Simulation summary

α-cristobalite SiO<sub>2</sub>(101) slab bearing 4.9 single silanols (≡Si-OH) per square nanometer of surface, band of the bend of CH bonded to two C and Ir (mixed with the skeletal bend at CH bonded to two C and Ir; the 2nd highest in wavenumber of 5 such; one mode per cell) at the reacting site after the step O-H* + Ir(MeCp)(chd) → O-Ir(chd)* + MeCpH (chd = 1,3-cyclohexadiene), supercell cross-section 1.6 nm² by rev-vdW-DF2 (remark: such values missed their lab check in r2SCAN+rVV10; the product may have lower forms) → harmonic normal-mode frequency 1004 cm-1